Relaxed structures from a DFT study of the reaction SiH2I2* → SiHI2* + H* on Si-terminated NbSi2(10-12) precovered with 7.8 CH3O per nm²

They can include metastable forms and reference structures, such as a clean host or a free molecule. Learned potentials proposed many of the starting structures, and made any amorphous part.

A slab (C12H36Nb27O12Si60), relaxed in rev-vdW-DF2 with the first 45 atoms held:
147
Lattice="14.3393 0 0 -4.658 10.7008 0 0 0 25" pbc="T T F"
Si 10.837 1.617 6
Si 6.56 2.243 6.037
Si -0.275 5.184 6
Si 9.787 5.81 6.037
Si 2.952 8.751 6
Si -1.325 9.377 6.037
Si 13.782 0.504 6.487
Si 2.67 4.071 6.487
Si 5.897 7.638 6.487
Nb 8.364 0.541 6.881
Si 4.105 1.081 6.863
Nb 11.592 4.108 6.881
Si 7.332 4.648 6.863
Nb 0.479 7.674 6.881
Si 10.559 8.215 6.863
Nb 0.284 2.986 7.313
Nb 3.511 6.553 7.313
Nb 6.738 10.12 7.313
Nb 1.702 0.082 7.744
Nb 4.929 3.648 7.744
Nb 8.156 7.215 7.744
Si 9.119 3.031 7.763
Si -1.993 6.598 7.763
Si 1.234 10.165 7.763
Si 12.238 1.901 8.138
Si 1.126 5.468 8.138
Si 4.353 9.035 8.138
Si 6.803 2.023 8.588
Si 2.526 2.649 8.626
Si 10.03 5.59 8.588
Si 5.753 6.216 8.626
Si -1.082 9.157 8.588
Si 8.981 9.783 8.626
Si 9.748 0.911 9.076
Si -1.364 4.478 9.076
Si 1.863 8.045 9.076
Nb 4.331 0.947 9.47
Si 0.071 1.487 9.451
Nb 7.558 4.514 9.47
Si 3.298 5.054 9.451
Nb 10.785 8.081 9.47
Si 6.525 8.621 9.451
Nb 10.589 3.393 9.901
Nb -0.523 6.96 9.901
Nb 2.704 10.526 9.901
Nb 12.023 0.494 10.312
Si 5.112 3.442 10.337
Nb 0.91 4.066 10.31
Si 8.326 7.005 10.323
Nb 4.136 7.63 10.308
Si -2.785 10.566 10.325
Si 8.224 2.263 10.688
Si 11.457 5.859 10.692
Si 0.333 9.432 10.692
Si 2.715 2.436 11.239
Si 12.824 3.06 11.241
Si 5.973 6.001 11.229
Si 1.699 6.627 11.247
Si 9.187 9.58 11.239
Si 4.933 10.196 11.26
Si 5.693 1.353 11.707
Si 8.956 4.937 11.718
Si -2.152 8.489 11.719
Nb 0.299 1.402 11.992
Nb 3.528 4.98 11.986
Nb 6.757 8.544 11.988
Si 10.444 1.894 12.133
Si -0.68 5.45 12.092
Si 2.543 9.009 12.06
Nb 3.377 0.205 12.415
Nb 9.824 7.354 12.418
Nb 6.574 3.77 12.503
Nb 7.934 0.837 12.84
Nb 11.231 4.412 12.863
Si 4.187 7.48 12.933
Nb 0.093 7.991 12.884
Si 12.083 0.342 12.963
Si 0.977 3.904 12.953
Si 4.183 2.808 13.135
Si 7.461 6.412 13.149
Si -3.645 9.949 13.144
Si 8.925 3.212 13.44
Si -2.231 6.729 13.444
Si 1.074 10.31 13.483
Si 13.44 1.969 14.122
Si 2.312 5.522 14.117
Si 5.484 9.117 14.101
O 3.684 1.626 14.301
O 7.445 2.509 14.342
O 6.813 5.258 14.3
O 10.118 8.768 14.293
O 12.496 3.386 14.529
O 1.387 6.951 14.537
O 4.535 10.527 14.567
O 9.797 3.935 14.718
O -1.312 7.503 14.686
H 10.184 1.577 15.149
H 5.125 6.234 15.057
H -0.718 5.02 15.182
H 2.568 8.553 15.174
H 8.335 9.414 15.171
H 1.929 1.828 15.412
C 5.935 5.573 15.393
C 9.301 8.97 15.451
C 9.744 0.675 15.6
C 3.014 1.726 15.561
H 5.791 2.563 15.583
C -1.408 4.265 15.588
C 1.859 7.819 15.59
O 5.985 8.622 15.637
O -0.426 1.483 15.668
C 6.863 2.332 15.651
O 2.772 5.013 15.661
H -1.914 9.201 15.731
H 5.487 4.645 15.764
C 9.454 4.671 15.895
H 8.377 4.868 15.936
H 9.985 5.635 15.871
H 9.112 7.985 15.906
C -1.749 8.124 15.894
H 6.972 1.28 15.95
H 12.047 4.759 16.011
H 0.995 8.349 16.011
H 10.533 0.144 16.144
H 3.22 0.799 16.121
H 3.402 2.592 16.118
H 6.513 6.074 16.187
H -2.686 7.661 16.238
H 9.83 9.626 16.16
H 8.947 0.948 16.304
H 7.346 2.993 16.385
H -0.893 3.699 16.374
H 2.364 7.238 16.373
H 1.409 3.779 16.641
H 12.147 1.94 16.721
C 1.868 4.778 16.733
H -0.974 7.98 16.663
C 13.048 1.306 16.782
H 9.768 4.096 16.783
H 1.056 5.524 16.769
C 5.157 8.498 16.784
H 4.294 9.184 16.761
H 12.722 0.255 16.852
H 4.767 7.47 16.872
H 13.599 1.564 17.702
H 2.432 4.826 17.679
H 5.76 8.723 17.68
